Simulation summary

According to transition-state theory on rev-vdW-DF2//r2SCAN+rVV10, the reaction Si(nPr)(OMe)3 → Si(nPr)(OMe)2* + OMe* (Si(nPr)(OMe)3 = trimethoxy(propyl)silane) on amorphous Ta2O5 surface bearing 4.7 OH groups per nm² (10 Pa gas pressure, 1.27 nm² cell) (remark: this method missed its lab check on sticking probabilities; one patch of a glass that a learned potential made; the product can fall back, so it assumes a further step that takes 1 s; the slab has a lower form) has a log10 of net reaction events per site per second at 150 °C, disregarding competing reactions of -2.2, a log10 of net reaction events per site per second at 250 °C, disregarding competing reactions of -5.0, a log10 of net reaction events per site per second at 350 °C, disregarding competing reactions of -6.9 and a log10 of net reaction events per site per second at 450 °C, disregarding competing reactions of -8.2.
At the transition-state theory on rev-vdW-DF2//r2SCAN+rVV10 level, the reaction Hf(NMe2)4 → C8H23HfN4* + H* (by C-H scission; Hf(NMe2)4 = tetrakis(dimethylamido)hafnium) at a full inhibitor layer of butylphosphonic acid (bound by BuPO3H2 → PC4H10O3* + ½ H2; 5.7 per nm²), less one molecule per cell, on bare Ru(0001) slab (10 Pa gas pressure, 1.57 nm² cell) (remark: not checked against measurements; from a constrained structure, not a true saddle; the final products' energy is unknown; the reference layer relaxed to a lower form; with estimated vibrations) shows a log10 of net reaction events per site per second at 150 °C, disregarding competing reactions of -54.3, a log10 of net reaction events per site per second at 250 °C, disregarding competing reactions of -45.2 and a log10 of net reaction events per site per second at 350 °C, disregarding competing reactions of -39.0.
According to transition-state theory on r2SCAN+rVV10, the reaction Mo(C6H6)2 → Mo(C6H6)* + C6H6 at a full inhibitor layer of acetic acid (bound by AcOH + OH* → C2H3O2* + H2O; 5.4 per nm²) on amorphous Al2O3 surface bearing 7.2 OH groups per nm² (10 Pa gas pressure, 1.11 nm² cell) (remark: not checked against measurements; a structure isn't fully relaxed; from a constrained structure, not a true saddle; one patch of a glass that a learned potential made; the reference layer relaxed to a lower form; the separated products may be too high; the slab has a lower form; the true top may be higher; with estimated vibrations) has a log10 of net reaction events per site per second at 150 °C, disregarding competing reactions of -39.3, a log10 of net reaction events per site per second at 250 °C, disregarding competing reactions of -31.6 and a log10 of net reaction events per site per second at 350 °C, disregarding competing reactions of -26.4.
According to transition-state theory on rev-vdW-DF2//r2SCAN+rVV10, the reaction [C2H3O2]* + WCl5 → Cl* + [C2H3O2]WCl4 at a full inhibitor layer of acetic acid (bound by AcOH + NH2* → C2H3O2* + NH3; 4.3 per nm²), less one molecule per cell, on amorphous Si3N4 with 4.3 NH2 and 4.3 NH per nm² (1.16 nm² cell, gas at 10 Pa) (remark: not checked against measurements; its edge-sharing tetrahedra may be unusually reactive; one patch of a glass that a learned potential made; the slab has a lower form; with estimated vibrations) has a log10 of net reaction events per site per second at 250 °C, disregarding competing reactions of -8.9, a log10 of net reaction events per site per second at 400 °C, disregarding competing reactions of -7.2 and a log10 of net reaction events per site per second at 550 °C, disregarding competing reactions of -6.1.
At the transition-state theory on r2SCAN+rVV10 level, the reaction Hf(NEtMe)4 → Hf(NEtMe)3* + NEtMe* (Hf(NEtMe)4 = tetrakis(ethylmethylamido)hafnium) at a full inhibitor layer of butanal (bound by butanal → C4H7O* + ½ H2; 4.0 per nm²) on bare W(110) slab (10 Pa gas pressure, 1.48 nm² cell) (remark: not checked against measurements; from a constrained structure, not a true saddle; the final products' energy is unknown; the inhibitors move aside, over an unknown barrier; with estimated vibrations) shows a log10 of net reaction events per site per second at 150 °C, disregarding competing reactions of -46.7, a log10 of net reaction events per site per second at 250 °C, disregarding competing reactions of -39.2 and a log10 of net reaction events per site per second at 350 °C, disregarding competing reactions of -34.0.
According to transition-state theory on r2SCAN+rVV10, the reaction BuSH → SH* + C4H9* (BuSH = butanethiol) on bare Cu(100) slab (10 Pa gas pressure, 1.01 nm² cell) (remark: this method missed its lab check on sticking probabilities; the product can fall back, so it assumes a further step that takes 1 s; with estimated vibrations) has a log10 of net reaction events per site per second at 150 °C, disregarding competing reactions of 3.4, a log10 of net reaction events per site per second at 250 °C, disregarding competing reactions of 3.5, a log10 of net reaction events per site per second at 350 °C, disregarding competing reactions of 1.3 and a log10 of net reaction events per site per second at 450 °C, disregarding competing reactions of -0.7.
According to transition-state theory on r2SCAN+rVV10, the reaction [C5H7O2]* + Hf(NEtMe)4 → NEtMe* + [C5H7O2]Hf(NEtMe)3* (Hf(NEtMe)4 = tetrakis(ethylmethylamido)hafnium) at a full inhibitor layer of acetylacetone (enol) (bound by Hacac + OH* → C5H7O2* + H2O; 3.3 per nm²), less one molecule per cell, on amorphous HfO2 surface bearing 6.7 OH groups per nm² (10 Pa gas pressure, 1.19 nm² cell) (remark: not checked against measurements; crowded by its periodic images; from a constrained structure, not a true saddle; one patch of a glass that a learned potential made; other bonds change too; the product can fall back, so it assumes a further step that takes 1 s; with estimated vibrations) has a log10 of net reaction events per site per second at 150 °C, disregarding competing reactions of -25.3, a log10 of net reaction events per site per second at 250 °C, disregarding competing reactions of -22.1 and a log10 of net reaction events per site per second at 350 °C, disregarding competing reactions of -20.9.
At the transition-state theory on rev-vdW-DF2//r2SCAN+rVV10 level, the reaction O-H* + Mo(NMe2)4 → O-Mo(NMe2)3* + HNMe2 (Mo(NMe2)4 = tetrakis(dimethylamido)molybdenum) on amorphous MoO3, OH coverage 4.1 nm⁻² (native MoOx model) (10 Pa gas pressure, 1.46 nm² cell) (remark: this method missed its lab check on sticking probabilities; a higher saddle may lie on the way; a structure isn't fully relaxed; an unconfirmed saddle; its electronic state is in doubt; one patch of a glass that a learned potential made) shows a log10 of net reaction events per site per second at 150 °C, disregarding competing reactions of 2.9, a log10 of net reaction events per site per second at 250 °C, disregarding competing reactions of 4.0, a log10 of net reaction events per site per second at 350 °C, disregarding competing reactions of 4.1 and a log10 of net reaction events per site per second at 450 °C, disregarding competing reactions of 4.1.
At the transition-state theory on ωB97M-V//r2SCAN+rVV10 level, the reaction [CHO2]* + Ru(tmm)(CO)3 → [CHO2]Ru(tmm)(CO)2* + CO (Ru(tmm)(CO)3 = tricarbonyl(trimethylenemethane)ruthenium) at a full inhibitor layer of HCOOH (bound by HCOOH + OH* → CHO2* + H2O; 4.1 per nm²) on amorphous SiO2 surface bearing 4.1 OH groups per nm² (10 Pa gas pressure, 1.45 nm² cell) (remark: not checked against measurements; an unconfirmed saddle; one patch of a glass that a learned potential made; the separated products may be too high; the slab has a lower form; with estimated vibrations) shows a log10 of net reaction events per site per second at 150 °C, disregarding competing reactions of -16.9, a log10 of net reaction events per site per second at 250 °C, disregarding competing reactions of -14.0 and a log10 of net reaction events per site per second at 350 °C, disregarding competing reactions of -12.0.
According to transition-state theory on optB88-vdW//r2SCAN+rVV10, the reaction Ge-H* + SiMe3(NMe2) → Ge-SiMe3* + HNMe2 (SiMe3(NMe2) = (dimethylamino)trimethylsilane) on Si0.5Ge0.5(100), with OH on each dimer's Si and H on its Ge, on alternate sides of the row (1.22 nm² cell, gas at 10 Pa) (remark: r2SCAN+rVV10 missed its lab check on sticking probabilities; one random arrangement of the alloy; with estimated vibrations) has a log10 of net reaction events per site per second at 150 °C, disregarding competing reactions of -6.3, a log10 of net reaction events per site per second at 250 °C, disregarding competing reactions of -5.5, a log10 of net reaction events per site per second at 350 °C, disregarding competing reactions of -5.0 and a log10 of net reaction events per site per second at 450 °C, disregarding competing reactions of -4.6.
According to transition-state theory on rev-vdW-DF2//r2SCAN+rVV10, the reaction HfI4 → HfI3* + I* on amorphous TiO2 surface bearing 4.1 OH groups per nm² (10 Pa gas pressure, 1.46 nm² cell) (remark: this method missed its lab check on sticking probabilities; one patch of a glass that a learned potential made; other bonds change too; the product can fall back, so it assumes a further step that takes 1 s; with estimated vibrations) has a log10 of net reaction events per site per second at 150 °C, disregarding competing reactions of -6.0, a log10 of net reaction events per site per second at 250 °C, disregarding competing reactions of -4.9, a log10 of net reaction events per site per second at 350 °C, disregarding competing reactions of -5.1 and a log10 of net reaction events per site per second at 450 °C, disregarding competing reactions of -6.4.
According to transition-state theory on r2SCAN+rVV10, the reaction C4H9S* + H2O → BuSH + OH* at a full inhibitor layer of butanethiol (bound by BuSH + OH* → C4H9S* + H2O; 5.6 per nm²) on Cu2O(100) with 5.6 bridging OH per nm² (a model of copper's native oxide) (1.43 nm² cell, gas at 10 Pa) (remark: this method missed its lab check on layers' densities and losses) has a log10 of net reaction events per site per second at 150 °C, disregarding competing reactions of -19.0, a log10 of net reaction events per site per second at 250 °C, disregarding competing reactions of -15.2, a log10 of net reaction events per site per second at 350 °C, disregarding competing reactions of -12.5 and a log10 of net reaction events per site per second at 450 °C, disregarding competing reactions of -10.6.
According to transition-state theory on HSE06-D3(BJ)//r2SCAN+rVV10, the reaction N-H* + MoCp2H2 → N-MoH(C5H5)2* + H2 (MoCp2H2 = bis(cyclopentadienyl)dihydridomolybdenum) on AlN(0001) with three NH2 and one NH3 per four surface Al atoms (10 Pa gas pressure, 1.00 nm² cell) (remark: r2SCAN+rVV10 missed its lab check on sticking probabilities; a higher saddle may lie on the way; an upper limit; other bonds change too; the polar slab has an unscreened field; with estimated vibrations) has a log10 of net reaction events per site per second at 150 °C, disregarding competing reactions of -37.2, a log10 of net reaction events per site per second at 250 °C, disregarding competing reactions of -30.2, a log10 of net reaction events per site per second at 350 °C, disregarding competing reactions of -25.4 and a log10 of net reaction events per site per second at 450 °C, disregarding competing reactions of -21.9.
At the transition-state theory on rev-vdW-DF2//r2SCAN+rVV10 level, the reaction MoO2Cl2 → MoO2Cl* + Cl* at a full inhibitor layer of benzaldehyde (bound by benzaldehyde → C7H5O* + ½ H2; 2.0 per nm²) on bare Mo(110) slab (10 Pa gas pressure, 1.54 nm² cell) (remark: not checked against measurements; the inhibitors move aside, over an unknown barrier; the product can fall back, so it assumes a further step that takes 1 s; with estimated vibrations) shows a log10 of net reaction events per site per second at 250 °C, disregarding competing reactions of -9.6, a log10 of net reaction events per site per second at 400 °C, disregarding competing reactions of -7.5 and a log10 of net reaction events per site per second at 550 °C, disregarding competing reactions of -7.2.
According to transition-state theory on r2SCAN+rVV10, the reaction [C2H3O2]* + Mo(NMe2)4 → NMe2* + [C2H3O2]Mo(NMe2)3* (Mo(NMe2)4 = tetrakis(dimethylamido)molybdenum) at a full inhibitor layer of acetic acid (bound by AcOH → C2H3O2* + ½ H2; 5.6 per nm²) on pristine TiN(100) (10 Pa gas pressure, 1.78 nm² cell) (remark: not checked against measurements; from a constrained structure, not a true saddle; its electronic state is in doubt; the final products' energy is unknown; with estimated vibrations) has a log10 of net reaction events per site per second at 150 °C, disregarding competing reactions of -41.8, a log10 of net reaction events per site per second at 250 °C, disregarding competing reactions of -35.1 and a log10 of net reaction events per site per second at 350 °C, disregarding competing reactions of -30.5.
According to transition-state theory on HSE06-D3(BJ)//r2SCAN+rVV10, the reaction O-H* + HfCl4 → O-HfCl3* + HCl at a full inhibitor layer of acetylacetone (enol) (bound by Hacac + OH* → C5H7O2* + H2O; 2.8 per nm²) on wurtzite CoO(0001) with 5.7 bridging OH per nm² (a model of cobalt's native oxide) (1.40 nm² cell, gas at 10 Pa) (remark: not checked against measurements; from a constrained structure, not a true saddle; the products lie above the transition state; with estimated vibrations) has a log10 of net reaction events per site per second at 150 °C, disregarding competing reactions of 3.1, a log10 of net reaction events per site per second at 250 °C, disregarding competing reactions of 4.1 and a log10 of net reaction events per site per second at 350 °C, disregarding competing reactions of 4.1.
According to transition-state theory on optB88-vdW//r2SCAN+rVV10, the reaction MoCl5 → MoCl4* + Cl* at a full inhibitor layer of ethanol (bound by EtOH → C2H5O* + ½ H2; 4.2 per nm²) on bare Pt(111) slab (10 Pa gas pressure, 1.67 nm² cell) (remark: not checked against measurements; from a constrained structure, not a true saddle; the product can fall back, so it assumes a further step that takes 1 s; the reference layer relaxed to a lower form; with estimated vibrations) has a log10 of net reaction events per site per second at 250 °C, disregarding competing reactions of -5.8, a log10 of net reaction events per site per second at 400 °C, disregarding competing reactions of -7.5 and a log10 of net reaction events per site per second at 550 °C, disregarding competing reactions of -8.6.